ScAgCuIn (F-43m), +2% biaxial strain in the (001) plane / PBEsol / theoretical E_gap: 0.00 eV